Computed values

Calculations on HfAsP [P4/nmm, No. 129] with DFT-r2SCAN yield a lowest optical phonon at the zone centre (negative if imaginary) of 59.32 cm⁻¹. Calculations on CuTlSe2 [I-42d] with DFT-r2SCAN yield a lowest optical phonon at the zone centre (negative if imaginary) of 45.31 cm⁻¹. Calculations on BaB2SiS6 [P1, No. 1] with DFT-HSE06 yield a lowest optical phonon at the zone centre (negative if imaginary) of 79.00 cm⁻¹. Calculations on Cd5S3Te2 [I-4m2, No. 119] (-0.75% uniaxial strain along [001]) with DFT-HSE06 yield a lowest optical phonon at the zone centre (negative if imaginary) of 30.92 cm⁻¹. Calculations on ZnSe (zinc(II) selenide) (-2% biaxial strain in the (110) plane) with DFT-PBEsol yield a lowest optical phonon at the zone centre (negative if imaginary) of 215.1 cm⁻¹, a mean lattice thermal conductivity at 300 K of 20.09 W/(m K) and a mean lattice thermal conductivity at 300 K with a single isotope of each element of 21.23 W/(m K). When unstrained ZnSe (F-43m) is measured, the thermal conductivity is 0.2 W/(cm K). Calculations on TiVGe2Si2 [F222, No. 22] with DFT-PBEsol yield a lowest optical phonon at the zone centre (negative if imaginary) of 126.6 cm⁻¹, an electron-phonon coupling constant λ of 0.214 and an electrons' mean free path at 300 K of 13.36 nm. With DFT-r2SCAN, we obtain for Ba4SbICl4 [Cm] (+0.5% uniaxial strain along [010]) a lowest optical phonon at the zone centre (negative if imaginary) of 38.56 cm⁻¹, a mean electronic relative permittivity of 3.858 and a long-wavelength refractive index (mean over directions) of 1.964. With HISS, we obtain for K2Li2SeTe [P4mm, No. 99] (+2.4% uniaxial strain along [110], other dimensions held) a lowest optical phonon at the zone centre (negative if imaginary) of 78.38 cm⁻¹. With DFT-PBEsol, we obtain for Na2AgRhCl6 [R3, No. 146] a lowest optical phonon at the zone centre (negative if imaginary) of 38.77 cm⁻¹. With DFT-PBEsol, we obtain for BaSrAu2P2 [P-3m1, No. 164] (on the lattice of BaSrAg2P2) a lowest optical phonon at the zone centre (negative if imaginary) of 58.21 cm⁻¹. Calculations on SrCaSb [I4/mmm, No. 139] (at 2 GPa) with DFT-r2SCAN yield a lowest optical phonon at the zone centre (negative if imaginary) of 68.23 cm⁻¹. Calculations on GaAl4AsSb4 [R3m, No. 160] (-1.5% biaxial strain in the (0001) plane) with DFT-PBEsol yield a lowest optical phonon at the zone centre (negative if imaginary) of 35.39 cm⁻¹. Calculations on PbZnS2 [Pmn21, No. 31] (at 1 GPa) with DFT-PBEsol yield a lowest optical phonon at the zone centre (negative if imaginary) of 17.85 cm⁻¹. Calculations on Pb2ZnSnS4 [Pmm2, No. 25] with PET-MAD-S 1.6 (machine-learned potential) yield a lowest optical phonon at the zone centre (negative if imaginary) of -145.2 cm⁻¹. Calculations on AgCuIn2S4 [I-4, No. 82] (at 4 GPa) with DFT-r2SCAN yield a lowest optical phonon at the zone centre (negative if imaginary) of 39.68 cm⁻¹. Calculations on SrPdTe [I41md, No. 109] with DFT-PBEsol yield a lowest optical phonon at the zone centre (negative if imaginary) of 46.57 cm⁻¹. With DFT (LDA), we obtain for Y2Pt2In [Immm, No. 71] a lowest optical phonon at the zone centre (negative if imaginary) of 70.32 cm⁻¹. Calculations on LiBa4CuC2O10 [I-42m, No. 121] (+1.5% uniaxial strain along [100], other dimensions held) with PET-OMAD-S+D3(BJ) (machine-learned potential) yield a lowest optical phonon at the zone centre (negative if imaginary) of 68.46 cm⁻¹. Calculations on TaZr2Mo5 [I4/mmm] with DFT-r2SCAN yield a lowest optical phonon at the zone centre (negative if imaginary) of 106.7 cm⁻¹. Calculations on NaAgHgGeSSe3 [P1, No. 1] (-2% biaxial strain in the (010) plane) with DFT-HSE06 yield a lowest optical phonon at the zone centre (negative if imaginary) of 27.31 cm⁻¹. Calculations on HfRuRhGa [F-43m, No. 216] (+4.5% biaxial strain in the (001) plane) with DFT-HSE06 yield a lowest optical phonon at the zone centre (negative if imaginary) of 143.5 cm⁻¹. With MACE-MPA-0 (machine-learned potential), we obtain for VMnGa [I4mm, No. 107] (on the lattice of VMnAl) a lowest optical phonon at the zone centre (negative if imaginary) of 130.5 cm⁻¹. Calculations on Nb5Ru [Cmmm, No. 65] with PET-OMat-S (machine-learned potential) yield a lowest optical phonon at the zone centre (negative if imaginary) of 115.6 cm⁻¹. Calculations on L12 Fe3Pt [Pm-3m] (-1.2% biaxial strain in the (110) plane) with DFT-PBEsol yield a lowest optical phonon at the zone centre (negative if imaginary) of 146.0 cm⁻¹.